Crystal & Space group & Method & Atomic volume [Å³ per atom] \\
\hline
Ba$_3$CaS$_4$ & Cmmm & PET-OMat-S (machine-learned potential) & 31.1 \\
LaAgOSe & P4/nmm & DFT (PBEsol) & 19.2 \\
SrMnF$_6$ & R-3m & r2SCAN+rVV10 & 12.1 \\
BaMgPH & P4/nmm & PET-OMat-S (machine-learned potential) & 22.4 \\